DFT results

Mn<sub>3</sub>Fe<sub>2</sub>Ni (P3m1) / AM05 / magnetic moment: 2.51 Bohr magnetons per atom
Li<sub>9</sub>NO<sub>3</sub> (Pm-3m) / DFT-r2SCAN / effective mass of electrons: 0.46 mₑ
ordered Mg<sub>0.125</sub>Cd<sub>0.875</sub>O (Cm) / SevenNet-l3i5 (machine-learned potential) / formation energy from the elements: -1.20 eV per atom
Xe (P6<sub>3</sub>/mmc) / r²SCAN+D3(BJ) / 50th-percentile optical transition energy: 10.81 eV / E − E<sub>bcc</sub>: -7.92 meV atom⁻¹